In the lab, the (111) surface of Ag (Fm-3m) shows a work function of 4.46 eV (single crystal, (111) face). Calculations on the silver(111) surface (Fm-3m) (9.4 Å thick) with PBEsol yield a work function φ of 4.54 eV.

With PBEsol+SOC, we obtain for an atomically thin sheet of MoSe₂TaTe₂ a work function φ of 4.96 eV.

With PW91, we obtain for a neutral O-site vacancy in BiCuOTe (P4/nmm) (32-atom simulation cell, with respect to the elemental phases) (remark: doubtful: it includes the strain energy of another functional's geometry) a defect formation enthalpy ΔH_f of 3.15 eV.

With PBEsol, we obtain for the As₃Ga₄P(010) surface (Cm) (10.1 Å thick) an ionization potential (IP) of 5.04 eV.

Calculations on the (010) surface plane of Ca₂WN₂ (calcium tungsten nitride) (C2/m) (7.8 Å thick) with PBE yield an average nearest-neighbor distance of 2.117 Å, a film thickness (nucleus to nucleus) of 5.235 Å and a shortest interatomic distance of 1.878 Å.

Calculations on an atomically thin sheet of Bi₂Sb₄Te₉ (C2/m) (1-layer) with PBEsol+D3 yield an ionization potential (IP) of 4.91 eV.

With r2SCAN, we obtain for Al₂AsP (Cm) a lattice constant a of 13.06 Å, a lattice parameter b of 3.943 Å and a lattice constant c of 11.14 Å.

With r²SCAN+rVV10, we obtain for a Cu-on-Ni substitution in nickel monoaluminide (R-3m) (biaxial ε_∥ = +1.6% in (0001) ({111} in cubic indices), 1/16 substitution) a substitution energy E_sub of 0.51 eV.

Calculations on the (010) surface of Cd3HgZnTe5 (Cm) (9.1 Å film) with PBEsol yield an electron affinity χ of 3.90 eV.

Calculations on the (100) surface of Na2TeO3 (Pma2) (21.2 Å film) with HSE06@PBE yield an electron affinity χ of 1.20 eV.

Calculations on an In-on-Mo substitution in TiMoTe₄ (titanium molybdenum telluride) (P-6m2) (1/4 substitution) with rev-vdW-DF2 yield a substitution energy E_sub of 2.51 eV.

Calculations on the GeO₄Si(010) surface (Cmmm) (9.2 Å thick) with HSE03 yield an electron affinity χ of 4.99 eV.